crystal; system; method; remark; b(⁶¹Ni) (A∥ = a_iso + 2b) [MHz]
bixbyite yttrium oxide; Ni dopant on an Y site (Ni_Y), charge 0, spin 1/2, on the Y site with 6 O at a mean 2.28 Å, about Ci symmetry, nucleus: Ni with 4 O at 2.00 Å, part of the defect and with the most spin; r2SCAN on HSE06 geometries; "transition-metal guests' couplings missed their lab check; the orbital term is left out, and may be large"; -57.3